Mo/o-Hf0.5Zr0.5O2/Mo stack in short circuit ((001)-oriented Pca2_1 film, (110)-oriented metal), 8 cation planes thick, ordered alloy, bcc Mo strained to fit the film, abrupt single-domain model, polarization counted from cubic fluorite, with Zr in place of all the outermost cations at its top interface, polarized toward the top interface by RPBE on r2SCAN+rVV10 geometries (remark: not checked against measurements) => out-of-plane electric field in the film (negative if it opposes the polarization) 2.9 MV/cm
a shorted capacitor of polar (Pca21) HfO2 (001) between Mo(110) electrodes, 8 cation planes thick, bcc Mo strained to fit the film, abrupt single-domain model, polarization counted from cubic fluorite, with 1/2 O removed for each outermost cation at its top interface, polarized toward the top interface by TASK on r2SCAN+rVV10 geometries (remark: not checked against measurements) => out-of-plane electric field in the film (negative if it opposes the polarization) -5.1 MV/cm